First-principles data

Formula, Space group, Case, Functional, Remark, Result
tetragonal intermetallic MgHf2Zr, "P4mm, no. 99", "Zn_Mg, 1 in every 9 substituted", GGA-PBEsol, -, substitution energy -0.14 eV
Nb2MoVS8, Pmm2, "neutral S vacancy (next to 2 Mo and 1 Nb), 24-atom cell", PBEsol+DMFT, -, largest lasting moment of a d shell in the paramagnet 0.763 μB; largest instantaneous moment of a d shell 1.898 μB
FeCoPt2, Cm, -, GGA-PBEsol, -, volume 13.2 Å³/atom
VPt2Ni, F222, -, r²SCAN, -, lattice constant a 5.268 Å; lattice constant b 5.269 Å; lattice constant c 7.762 Å; density 15.41 g/cm³; mean distance to the nearest neighbour 2.634 Å; mean distance from V to its 12 nearest neighbours 2.671 Å
MgAl2O4 spinel, Fd-3m, "Pb substituting for Mg, 1 in 8", HSE, doubtful: two programs disagree under PBEsol, substitution energy 6.74 eV
orthorhombic intermetallic Lu3In5, "Cmmm, no. 65", -, OFR2, doubtful: it includes the strain energy of another functional's geometry, formation energy -0.43 eV/atom
LaY2ScO6, Cm, "(010) surface, 5.6 Å film", r²SCAN, -, surface energy 1.30 J/m2
Ba2IrRh3Ga10, Cm, -, MACE-MPA-0 (machine-learned potential), -, formation energy -0.54 eV/atom
monoclinic scandium silicide (Sc5Si6), "P2/m, no. 10", "Ti_Sc (site 2 of 3), 1 in every 20 substituted", GGA-PBEsol, -, density of states within about 0.4 eV of the Fermi level 0.444 states/eV per atom
triclinic cesium yttrium fluoride (Cs3YF6), "P-1, no. 2", "Kr_i^0, supercell size: 30 atoms, reference: pure elements", HSE, -, formation energy 1.33 eV
monoclinic Cd3O2S(010) surface, "Cc, no. 9", 11.3 Å thick, HSE, -, theoretical band gap 1.70 eV
cubic intermetallic Ag7Sn, "Fm-3m, no. 225", "Sn_Ag^0 (next to 10 Ag and 2 Sn), Sn-rich limit, 32-atom supercell", PET-OMat-S (machine-learned potential), -, formation energy 0.26 eV
La2Pd6Zn, P-3m1, "(10-11) surface, 7.6 Å film", LDA, doubtful: it includes the strain energy of another functional's geometry, surface energy 1.43 J/m2
orthorhombic LaTaN2O, "Pmc2_1, no. 26", "C_N (6-fold site), 1 in every 16 substituted", r2SCAN+D3(BJ), -, net spin moment of the cell 1 μB; largest spin moment on one atom 0.317 μB
orthorhombic SnGe3Se3Te, "Amm2, no. 38", -, BEEF-vdW, -, volume 26.9 Å³/atom
monoclinic CrTe2I, "C2/m, no. 12", "I_Te^0 (next to 1 Cr and 2 Te), supercell size: 24 atoms, reference: pure elements", r2SCAN+rVV10, doubtful: it includes the strain energy of another functional's geometry, formation energy 0.31 eV
cubic sodium lead iridium hydride (NaPbIrH6), "F-43m, no. 216", "(110) facet, 10.4 Å thick", GGA-PBEsol, -, ionization potential 4.77 eV
rhombohedral intermetallic Nb2WMo4, "R3m, no. 160", "Mn_Mo (next to 4 Mo and 4 Nb), 1 in every 16 substituted", r2SCAN+rVV10, doubtful: it includes the strain energy of another functional's geometry, substitution energy 0.84 eV
orthorhombic copper germanium selenide, -, "Br_Se (next to 2 Cu and 2 Ge), 1 in every 15 substituted", HSE, "doubtful: a missing or small moment may come from starting with too little spin, or none", density of states within about 0.4 eV of the Fermi level 0.105 states/eV per atom
monoclinic mercury zinc telluride (Hg2Zn3Te5), "Cm, no. 8", "Hg_Te^0 (site 3 of 5), supercell size: 30 atoms, reference: pure elements", r2SCAN+SOC, doubtful: it includes the strain energy of another functional's geometry, formation energy 2.93 eV
monoclinic hafnium titanium nitride (HfTi5N5), "C2/m, no. 12", "Zr_Ti (site 1 of 3), doped with 20% zirconium", HISS+SOC, -, density of states within about 0.4 eV of the Fermi level 0.308 states/eV per atom
rhombohedral CdB2GeO6, "R-3, no. 148", -, HSE, -, theoretical widest gap near the Fermi level 5.460 eV; theoretical gap between filled and empty levels 5.460 eV
tetragonal intermetallic LaYGa2, "P4/mmm, no. 123", -, HSE, doubtful: it includes the strain energy of another functional's geometry, formation energy -0.66 eV/atom
hexagonal GST147, "P-3m1, no. 164", "C_Ge, 1 in every 4 substituted", r2SCAN+rVV10, -, lattice constant a 4.261 Å; lattice constant c 24.06 Å; mean distance from the doped site to its 6 nearest neighbours 2.913 Å; change in volume per atom -0.539 %
intermetallic Mg4ZnGa, -, "(110) surface slab, ca. 12 Å thick, outermost gallium exchanged for silicon", GGA-PBEsol, doubtful, work function 3.86 eV
In3Ga3S8, Imm2, "neutral In vacancy (4-fold site), 28-atom cell", r²SCAN, -, density of states within about 0.4 eV of the Fermi level 0.108 states/eV per atom
cubic strontium calcium silicide (SrCaSi), "F-43m, no. 216", "(110) facet, 5.2 Å thick", GW (G₀W₀@r2SCAN), -, theoretical band gap 1.16 eV
trigonal intermetallic Hf3FeCo2, "P-3m1, no. 164", -, PBEsol+DMFT, -, largest lasting moment of a d shell in the paramagnet 0.614 μB; largest instantaneous moment of a d shell 1.717 μB
CaPdGa2Ge, I4mm, "(100) surface, 6.2 Å film", vdW-DF3-opt1, -, work function 4.19 eV
hexagonal hafnium nickel germanide (HfNi3Ge2), "P6_3/mmc, no. 194", "(10-10) facet, 7.0 Å thick", HSE, -, density of states within about 0.2 eV of the Fermi level 0.396 states/eV per atom
triclinic BaAu2SnSeS3, "P1, no. 1", -, DD-RSH-CAM, -, theoretical band gap 2.28 eV
orthorhombic intermetallic Pt2SnBi, "Pmmn, no. 59", -, GGA-PBEsol, -, lowest optical phonon at the zone centre (negative if imaginary) 45.34 cm⁻¹